DFT results

compound & symmetry & theory & result \\
\hline
V₃NiC & P2₁/m, monoclinic & r2SCAN meta-GGA & formation enthalpy -0.3 eV atom⁻¹ \\
K₂Sr(SeO₄)₂ & R-3m, rhombohedral & r2SCAN meta-GGA & electron density-of-states effective mass 0.55 m_0; N_c at room temperature 1e+19 cm^-3; spacing of the two lowest CBs 0.86 eV; effective mass of holes 5.2 m_0; m_dh* 6.1 m_0; 300 K effective density of valence-band states N_V 3.8e+20 cm^-3 \\
Co2VGe & P63/mmc & r2SCAN meta-GGA & g(E_F) 0.45 per eV per atom \\
U₄RuPt & P1, triclinic & r2SCAN meta-GGA & ρλ along the worst axis 33.8 ×10⁻¹⁶ Ω m² \\
MoPd₉Ag₂ & P4/mmm, tetragonal & r2SCAN meta-GGA & Bader volume averaged over Mo sites 13.2 Å³; Bader volume averaged over Pd sites 15.5 Å³; Bader volume averaged over Ag sites 15.1 Å³ \\
BaYCu₁₀ & Pmmm, orthorhombic & r2SCAN meta-GGA & optical reflectivity R at 450 nm 51 %; optical reflectivity R at 550 nm 55 %; optical reflectivity R at 633 nm 62 %; optical reflectivity R at 650 nm 64 % \\
BaPd₄In₆ & P-6m2, hexagonal & r2SCAN meta-GGA & CIELAB lightness L* 85; a* coordinate in CIELAB color space 0.00; CIELAB b* 12; chroma in the CIE L*a*b* colour space 12 \\
ordered MgGa₄.₅Al₀.₅ & P4/mmm, tetragonal & r2SCAN meta-GGA & bulk modulus B 60 GPa \\